Simulation summary

Calculations on F-43m ZnSe(110) on I41/amd TiO2(112) with r²SCAN+rVV10 with HSE06 band edges yield an Ev(film) - Ev(substrate) of 2.91 eV and an Ec(film) - Ec(substrate) of 1.66 eV.
Calculations on BaTiO₃(010) [Amm2] deposited on CdP₂(100) [Pna2₁] with r²SCAN+rVV10 with HSE06 band edges yield an Ev(film) - Ev(substrate) of -2.62 eV and an Ec(film) - Ec(substrate) of -1.22 eV.